First-principles data

With DD-PBE0 on HSE06 geometries, we obtain for a Ga-on-P antisite in 3C-gallium phosphide (charge -1, spin 1/2, about Cs symmetry, nucleus: P with 4 Ga at 2.36 to 2.37 Å, 3.9 Å from the atom with the most spin, mean of 2 alike) (remark: the isotropic part lacks core polarization) an A<sub>iso</sub>(³¹P) of 59.1 MHz and an axial hyperfine parameter b of phosphorus-31 (with A∥ = a + 2b) of 18.8 MHz.